Simulation summary

Compound & Space group & Case & Method & Remark & Computed energy band gap [eV] & experiment \\
\hline
C3H12InN & R3m, #160 & - & M06 & - & 6.41 & - \\
Nb3Co2Cu & P4/mmm, #123 & - & HSE06 hybrid DFT & - & 0.00 & - \\
MgZnSiAl2 & I4mm & +2% uniaxial strain along [110] & r2SCAN meta-GGA & - & 0.00 & - \\
MgZn5S6 & C222, #21 & - & r2SCAN meta-GGA & - & 2.90 & - \\
Sb2SeS2 & - & 2D form, isotropic in-plane strain of +3% & DFT (PBEsol) & - & 0.72 & - \\
MnCoZn2 & I4/mmm, #139 & P = 9 GPa & HSE06 hybrid DFT & - & 0.00 & - \\
tungsten disilicide (WSi2) & Pnma, #62 & +1.6% equibiaxial strain in (001) & r2SCAN+rVV10 & - & 0.00 & WSi2 (hexagonal, P6222): band gap = 0.4 eV (film, resistivity vs temperature) \\
CdI2-type vanadium ditelluride & - & +1.5% equibiaxial strain in (0001) & r2SCAN+rVV10 & - & 0.00 & - \\
Cu3Au-type PtCu3 & - & +1% equibiaxial strain in (110) & vdW-DF & - & 0.00 & unstrained PtCu3 (ordered L1_2, Pm-3m): band gap = 0 eV (metallic, no gap) \\
strontium (Sr) & Im-3m, #229 & - & PBEsol+D3 & - & 0.00 & Sr (fcc, Fm-3m): band gap = 0 eV (a metal, no gap) \\
AuAg4In & Cmmm & - & r2SCAN+rVV10 & - & 0.00 & - \\
Sb4S3 & R-3m, #166 & -2% equibiaxial strain in (0001) & BEEF-vdW & doubtful: it relaxed to a cell whose proportions differ from the given one's by over 8% & 0.00 & - \\
triclinic CaGe2O5 & - & -1.5% equibiaxial strain in (001) & HSE06 hybrid DFT & - & 4.80 & - \\
cubic KOsO3 & - & - & DFT (PBEsol) & - & 0.00 & - \\
Rb2Si2Se5 & C2/c & -2.4% biaxial strain in the (001) plane & DFT-LDA & - & 2.17 & - \\
Au3NiIn2 & P3m1, #156 & - & HSE06 hybrid DFT & - & 0.00 & - \\
MgZnS2 & P-4m2 & +0.75% biaxial strain in the (001) plane & evGW0@PBEsol & - & 4.18 & - \\
Pb2Hg3S4Se & Imm2 & - & DD-r2SCANH & - & 1.33 & - \\
Fe2Mn & C2/m, #12 & -1.5% strain applied along the [010] axis & PBEsol+DMFT & - & 0.00 & - \\
Pb2HgSTe2 & I4/mmm, #139 & P = 4.5 GPa & HSE06 hybrid DFT & - & 0.00 & - \\
NiZn13 & C2/m, #12 & - & HSEsol & - & 0.00 & - \\
Co6Al5Si & Cmmm, #65 & - & HSE06 hybrid DFT & - & 0.00 & - \\
C16H8Br8GaS4Se8 & C2/c & +1% uniaxial strain along [001] & r2SCAN+D3(BJ) & - & 0.00 & - \\
C10H6Te2 & P-1, #2 & P = 0.5 GPa & r2SCAN+D3(BJ)-ATM & - & 2.03 & - \\